InGaZnO4 (amorphous), O atom (bonded to 1 In, 1 Ga and 2 Zn; 2.93 Å from the defect) at interstitial H (charge -1; as H on metal; nearest metals Ga at 1.7 Å, Zn at 1.8 Å, Ga at 2.9 Å, Zn at 2.9 Å and Ga at 3.2 Å) by LAK on r²SCAN geometries (remark: such values missed their lab check; a learned potential made the glass; usually not the lowest form at this charge) => ¹⁷O quadrupolar coupling constant C_Q 2.84 MHz